DFT results

Q: What does r2SCAN give for Sb_Cu (site 2 of 2) in orthorhombic Cu₃BaO₄ (Cmmm) (1 in 12) (remark: doubtful: the moment doesn't fit the electron count, so bands are partly filled on this k-mesh)?
A: The net spin magnetic moment per cell is 3.653 Bohr magnetons and the maximum site-projected spin moment is 0.569 Bohr magnetons.

Task: estimate the LDA result for Ni_Ge in α-quartz GeO₂ (16.7% Ni).
Answer: net spin magnetic moment per cell 4 Bohr magnetons and maximum site-projected spin moment 1.989 Bohr magnetons